Calculated properties

adsorbate-free Rh(111), surface Rh atom (bonded to 9 Rh, and to Si of the adsorbate; 0.1 Å above the adsorbate-free surface's top heavy atom; one of 3 alike) beside reacted SiCl2 (split into ClSi (on Rh) and Cl (on Rh)), surface concentration Γ = 1.01 nm⁻²; PBEsol ΔSCF on r²SCAN+rVV10 geometries (remark: its lab check passed, but had no case like this; other products may be lower); Rh 3d5/2 binding energy (referenced to the Fermi level, calibrated to one measured line): 306.90 eV; binding energy offset of the rhodium 3d5/2 photoemission peak from the substrate's own peak: -0.32 eV